Simulation summary

We ran rev-vdW-DF2 on MoOCl4 adsorbed on TiN(111), with a full layer of O in the places of the next N (coverage 1.08 per nm², intact) (remark: an idealized termination; a bond of the surface opens) and found that its shortest bond from adsorbate Cl to surface Ti is 2.47 Å.

When SiH2Cl2 on bare tetragonal rutile TiO2(110) (not dissociated, surface concentration 0.87E14 cm-2) is calculated with r2SCAN+rVV10 (remark: at best metastable, as a reacted form is lower in r2SCAN+rVV10), the shortest bond from adsorbate Cl to surface Ti is 2.89 Å, the largest change in Si-Cl bond length on adsorption is 0.021 Å and the largest change in Si-H bond length on adsorption is -0.010 Å.